DFT results

According to MEAM (force field), the (110) surface of MnFe5Ni4 (space group P4mm) (6.9 Å film) has a surface energy of 2.08 J/m².

At the r2SCAN+D4 level, Al4GaN5(110) surface (space group I4/m) (thickness t = 18.3 Å) shows a surface energy of 2.64 J/m².

According to PET-OMAD-S (machine-learned potential), B2CRh2Y(100) surface (space group I4/mmm) (thickness t = 7.5 Å) has a surface energy of 1.96 J/m².

At the DFT (PBEsol) level, In5N2P3(010) surface (space group Cm) (thickness t = 3.9 Å) shows a surface energy of 0.61 J/m².

According to PET-MAD-S 1.6 (machine-learned potential), AsLaZr(100) surface (space group P4/nmm) (thickness t = 10.4 Å) has a surface energy of 1.36 J/m².

According to vdW-DF-cx, As2Mg2Sr(11-20) surface (space group P-3m1) (thickness t = 8.8 Å) (remark: doubtful: it includes the strain energy of another functional's geometry) has a surface energy of 1.00 J/m².

At the r2SCAN+SOC level, the (001) surface of Zn2ZrGe2 (space group Cmcm) (3.8 Å film) (remark: doubtful: it includes the strain energy of another functional's geometry) shows a surface energy of 1.17 J/m².

According to MACE-MPA-0 (machine-learned potential), CeCu2LiP2(11-20) surface (space group P-3m1) (thickness t = 4.0 Å) has a surface energy of 0.95 J/m².

At the DFT-LDA level, the (100) surface of Pd3Au (space group I4/mmm) (9.8 Å film) (remark: doubtful: it includes the strain energy of another functional's geometry) shows a surface energy of 2.02 J/m².

According to DFT (PBEsol), BCCoZr(100) surface (space group P4/nmm) (thickness t = 8.4 Å) has a surface energy of 3.13 J/m².

At the r2SCAN meta-GGA level, BaPdZn2(11-20) surface (space group R3m) (thickness t = 6.6 Å) shows a surface energy of 0.75 J/m².

At the DFT-LDA level, GaPdY2(110) surface (space group Fm-3m) (thickness t = 12.4 Å) shows a surface energy of 1.16 J/m².

At the MACE-MPA-0 (machine-learned potential) level, Al4MnPd3(110) surface (space group P4/mmm) (thickness t = 8.4 Å) shows a surface energy of 1.25 J/m².

At the HSE06 hybrid DFT level, FeIr2Pd(11-20) surface (space group R3m) (thickness t = 8.1 Å) (remark: doubtful: it includes the strain energy of another functional's geometry) shows a surface energy of 2.05 J/m².

According to PET-MAD-S 1.6 (machine-learned potential), BaGeIr(001) surface (space group P2_13) (thickness t = 6.7 Å) has a surface energy of 0.97 J/m².

At the DFT (PBEsol) level, As2Ga3P(110) surface (space group C222_1) (thickness t = 5.3 Å) (remark: doubtful: the cells may differ in a second way, such as a distortion that only some of them made, so their differences needn't come from the stated change) shows a surface energy of 0.90 J/m².